Calculated properties

crystal, space group, method, ΔEf [eV per atom]
CaMgB14, Imma, r2SCAN, -0.27
Ti4Mn2Ga3C3, C2/c, r2SCAN, -0.61
La12Co6Al, Im-3, r2SCAN, -0.04
Ba3Au4, Immm, r2SCAN, -0.80
Sc3Zr, Pmmn, r2SCAN, 0.02
NaAgCO3, C2/c, r2SCAN, -1.37
NdZnB5O10, P21/c, r2SCAN, -2.72
mottramite (PbCuVO4(OH)), -, r2SCAN+U, -1.68
KInSiSe2S, C2/m, r2SCAN+rVV10, -0.85
PuFeC2, P4/nmm, r2SCAN, -0.11
Mg4RhPd2, Cmmm, r2SCAN, -0.53
La3Au, Pnma, r2SCAN, -0.46
C5H5N5, P21/c, r2SCAN+rVV10, 0.15
Ta6W5Ge, Immm, r2SCAN, -0.10
Sr4SnTe5, I4, r2SCAN+rVV10, -1.67
Cu2AgIn, Fm-3m, r2SCAN, 0.03